When the cobalt zinc oxide CoZnO2 (P3m1, No. 156) (-1.2% biaxial strain in the (0001) plane) is calculated with rigid-ion Morse (force field), the atomic volume is 12 Å3/atom.
We ran MEAM (force field) on the Fe-Co-Ni compound Fe3CoNi2 (P4/mmm, No. 123) (-1% biaxial strain in the (001) plane) and found that its strain energy Es is 1.994 meV per atom and its average in-plane stress (tensile positive) is -2.847 GPa.